| Formula | System | Method | Remark | Energy of mixing from HfSeS and HfTeS as such sheets [meV/atom] |
|---|---|---|---|---|
| Hf2TeSeS2 | 2D form | HSEsol | doubtful: it includes the strain energy of another functional's geometry | 1.070 |